Simulation summary

Q³ α-cristobalite SiO₂(101) surface (4.9 SiOH nm⁻²), band of the O-H stretch of weakly hydrogen-bonded OH bonded to Si (the higher in wavenumber of 2 such; 2 modes per cell) at the reacting site before the step O-H* + InMe3 → O-InMe2* + CH4, cell area 1.6 nm² by PBEsol (remark: not checked against measurements) → infrared intensity (per cell, field normal to the surface) 3.4 km/mol
InGaZnO₄ (amorphous, surface OH: 6.9 nm⁻²), band of the bend of OH bonded to Ga and In (one mode per cell) at the reacting site before the step O-H* + ZnEt2 → O-ZnEt* + C2H6, cell area 1.2 nm² by PBEsol (remark: not checked against measurements; one small patch, and a learned potential made the glass) → infrared intensity (per cell, field normal to the surface) 6.7 km/mol